Calculated properties

AM05 predicts that Sn2GeC [P-4m2, tetragonal] (remark: doubtful: it includes the strain energy of another functional's geometry) has an enthalpy of mixing ΔH_mix from the F-43m end members SnC and SnGe of 239.8 meV atom⁻¹.